Task: estimate the DFT-PBEsol result for the (110) surface plane of CsCl-type HfCo (film 13.2 angstroms in thickness) (remark: not the ground state).
Answer: surface formation energy 1.9 J/m^2

Task: estimate the EAM (force field) result for the (010) surface plane of CoPt2Al2 (Imm2, no. 44) (film 5.6 angstroms in thickness).
Answer: surface formation energy 1.8 J/m^2